At the DFT-LDA level, FeMnGe$_{2}$ (P4/mmm, No. 123) (-2.25% isotropic strain within the (100) plane) shows a net magnetic moment μ of 0.11 μB per atom.

According to GAM, Cu2MnGeSe4 (Pmn21) has a net magnetic moment μ of 0.62 μB per atom.

According to DFT (PBEsol), Pd$_{3}$Pt$_{2}$Fe$_{3}$ (P$\bar{4}$m2, No. 115) (+3% isotropic strain within the (001) plane) has a net magnetic moment μ of 1.33 μB per atom.

At the mBEEF level, Cu$_{9}$CrSc$_{2}$ (P4/mmm, No. 123) (cell parameters taken from Sc$_{2}$CrNi$_{9}$) shows a net magnetic moment μ of 0.38 μB per atom.

At the DFT (r2SCAN) level, AlGa$_{2}$Fe$_{6}$ (C2/m, No. 12) shows a net magnetic moment μ of 1.69 μB per atom.

At the DFT-LDA level, Cu$_{2}$LiF$_{4}$ (Fd$\bar{3}$m, No. 227) (cell parameters taken from LiAg$_{2}$F$_{4}$) shows a net magnetic moment μ of 0.14 μB per atom.

At the DFT (r2SCAN) level, Al$_{3}$Ru$_{2}$Mn (P4/mmm, No. 123) shows a net magnetic moment μ of 0.59 μB per atom.

At the DFT (r2SCAN) level, Co$_{3}$Nb$_{3}$Ge$_{2}$Si (P$\bar{6}$2m, No. 189) shows a net magnetic moment μ of 0.26 μB per atom.